Task: estimate the transition-state theory on optB88-vdW//r2SCAN+rVV10 result for the reaction O-H* + Hf(MeCp)2Me(OMe) → O-Hf(MeCp)2Me* + MeOH (Hf(MeCp)2Me(OMe) = methoxo(methyl)bis(methylcyclopentadienyl)hafnium) at a full inhibitor layer of butanethiol (bound by BuSH + OH* → C4H9S* + H2O; 3.3 per nm²), less one molecule per cell, on amorphous HfO2 with 6.7 OH per nm² (1.19 nm² cell, gas at 10 Pa) (remark: not checked against measurements; one patch of a glass that a learned potential made; with estimated vibrations).
Answer: log10 of the site-normalized net reaction rate in s⁻¹ at 150 °C, with competing channels neglected 2.4, log10 of the site-normalized net reaction rate in s⁻¹ at 250 °C, with competing channels neglected 1.8 and log10 of the site-normalized net reaction rate in s⁻¹ at 350 °C, with competing channels neglected 1.0

Task: estimate the transition-state theory on optB88-vdW//r2SCAN+rVV10 result for the reaction [C8H10N]* + Ru(EtCp)2 → EtCp* + [C8H10N]Ru(EtCp)* (Ru(EtCp)2 = bis(ethylcyclopentadienyl)ruthenium) at a full inhibitor layer of N,N-dimethylaniline (bound by PhNMe2 → C8H10N* + ½ H2; 2.2 per nm²) on bare TiN(100) (1.78 nm² cell, gas at 10 Pa) (remark: not checked against measurements; from a constrained structure, not a true saddle; its electronic state is in doubt; the final products' energy is unknown; with estimated vibrations).
Answer: log10 of the site-normalized net reaction rate in s⁻¹ at 150 °C, with competing channels neglected -71.4, log10 of the site-normalized net reaction rate in s⁻¹ at 250 °C, with competing channels neglected -58.0 and log10 of the site-normalized net reaction rate in s⁻¹ at 350 °C, with competing channels neglected -48.8

Task: estimate the transition-state theory on r2SCAN+rVV10 result for the reaction O-[C5H13O2Si]* + MoO2Cl2 → O-MoO2Cl* + [C5H13O2Si]Cl at a full inhibitor layer of trimethoxy(propyl)silane (bound by Si(nPr)(OMe)3 + H* → SiC5H13O2* + CH4O; 0.7 per nm²) on methyl-terminated amorphous SiO2 with residual OH (2.8 Si-CH3 and 1.4 OH per nm²), a model of SiOCH (1.45 nm² periodic slab, gas held at 10 Pa) (remark: not checked against measurements; one patch of a glass that a learned potential made; the slab may have a lower form; with estimated vibrations).
Answer: log10 of the site-normalized net reaction rate in s⁻¹ at 250 °C, with competing channels neglected -9.3, log10 of the site-normalized net reaction rate in s⁻¹ at 400 °C, with competing channels neglected -7.3 and log10 of the site-normalized net reaction rate in s⁻¹ at 550 °C, with competing channels neglected -5.9

Q: What does transition-state theory on optB88-vdW//r2SCAN+rVV10 give for the reaction O-H* + Si(nPr)(OMe)3 → O-Si(nPr)(OMe)2* + MeOH (Si(nPr)(OMe)3 = trimethoxy(propyl)silane) on a-Ta2O5 with a surface OH coverage of 4.7 per nm² (1.27 nm² periodic slab, gas held at 10 Pa) (remark: r2SCAN+rVV10 missed its lab check on sticking probabilities; one patch of a glass that a learned potential made; other bonds change too; the saddle may be that of another motion; the slab has a lower form)?
A: The log10 of the site-normalized net reaction rate in s⁻¹ at 150 °C, with competing channels neglected is 0.1, the log10 of the site-normalized net reaction rate in s⁻¹ at 250 °C, with competing channels neglected is 0.6, the log10 of the site-normalized net reaction rate in s⁻¹ at 350 °C, with competing channels neglected is -0.2 and the log10 of the site-normalized net reaction rate in s⁻¹ at 450 °C, with competing channels neglected is -0.8.

Q: What does transition-state theory on rev-vdW-DF2//r2SCAN+rVV10 give for the reaction Hf(NMe2)4 → C8H23HfN4* + H* (by C-H scission; Hf(NMe2)4 = tetrakis(dimethylamido)hafnium) at a full inhibitor layer of butanethiol (bound by BuSH → C4H9S* + ½ H2; 6.1 per nm²), less one molecule per cell, on bare Cu(111) surface (1.48 nm² periodic slab, gas held at 10 Pa) (remark: not checked against measurements; a higher saddle may lie on the way; a product has no bond to the surface, and might desorb; with estimated vibrations)?
A: The log10 of the site-normalized net reaction rate in s⁻¹ at 150 °C, with competing channels neglected is -35.3, the log10 of the site-normalized net reaction rate in s⁻¹ at 250 °C, with competing channels neglected is -29.6 and the log10 of the site-normalized net reaction rate in s⁻¹ at 350 °C, with competing channels neglected is -25.7.

Q: What does transition-state theory on ωB97M-V//r2SCAN+rVV10 give for the reaction MoO2Cl2 → MoO2Cl* + Cl* on hydroxylated (0001) face of hexagonal wurtzite ZnO with OH in bridging positions at 5.6 groups per nm² (1.08 nm² periodic slab, gas held at 10 Pa) (remark: r2SCAN+rVV10 missed its lab check on sticking probabilities; a higher saddle may lie on the way; a lower path may exist; includes a rearrangement of the surface; other bonds change too; the polar slab has an unscreened field; the product can fall back, so it assumes a further step that takes 1 s)?
A: The log10 of the site-normalized net reaction rate in s⁻¹ at 150 °C, with competing channels neglected is 0.2, the log10 of the site-normalized net reaction rate in s⁻¹ at 250 °C, with competing channels neglected is 0.2, the log10 of the site-normalized net reaction rate in s⁻¹ at 350 °C, with competing channels neglected is 0.2 and the log10 of the site-normalized net reaction rate in s⁻¹ at 450 °C, with competing channels neglected is 0.3.

Task: estimate the transition-state theory on ωB97M-V//r2SCAN+rVV10 result for the reaction Ru(tmm)(CO)3 → RuC7H6O3(NH2)* (in which the surface's Si-N bond parts, with what it took from the surface in brackets; Ru(tmm)(CO)3 = tricarbonyl(trimethylenemethane)ruthenium) on a-Si3N4 with 4.3 NH2/nm² and 4.3 NH/nm² (1.16 nm² periodic slab, gas held at 10 Pa) (remark: r2SCAN+rVV10 missed its lab check on sticking probabilities; its edge-sharing tetrahedra may be unusually reactive; one patch of a glass that a learned potential made; the product can fall back, so it assumes a further step that takes 1 s; the slab has a lower form; with estimated vibrations).
Answer: log10 of the site-normalized net reaction rate in s⁻¹ at 150 °C, with competing channels neglected -15.2, log10 of the site-normalized net reaction rate in s⁻¹ at 250 °C, with competing channels neglected -12.7, log10 of the site-normalized net reaction rate in s⁻¹ at 350 °C, with competing channels neglected -11.3 and log10 of the site-normalized net reaction rate in s⁻¹ at 450 °C, with competing channels neglected -11.6

Task: estimate the transition-state theory on optB88-vdW//r2SCAN+rVV10 result for the reaction HfCl4 → HfCl3* + Cl* at a full inhibitor layer of butanethiol (bound by BuSH → C4H9* + S* + ½ H2; 2.7 per nm²), less one molecule per cell, on bare W(110) surface (1.48 nm² periodic slab, gas held at 10 Pa) (remark: not checked against measurements; an unconfirmed saddle; with estimated vibrations).
Answer: log10 of the site-normalized net reaction rate in s⁻¹ at 150 °C, with competing channels neglected 4.1, log10 of the site-normalized net reaction rate in s⁻¹ at 250 °C, with competing channels neglected 3.8 and log10 of the site-normalized net reaction rate in s⁻¹ at 350 °C, with competing channels neglected 3.3